Simulation summary

Task: estimate the DFT (LDA) result for NiMoF6 (R-3).
Answer: largest spin moment on one atom 0.000 μB

Task: estimate the rVV10 result for Sr4Pd4Au4As4Bi3Sb (I4mm).
Answer: density of states within about 0.4 eV of the Fermi level 0.431 states/eV per atom